GaSc7N8 in P4/mmm was studied in PET-OMAD-S (machine-learned potential), where its mean atomic volume equals 11.0 Å³ per atom.
Within optB86b-vdW, PdAgMn4Nb6 in I4/mmm is found to have a mean atomic volume of 15.2 Å³ per atom.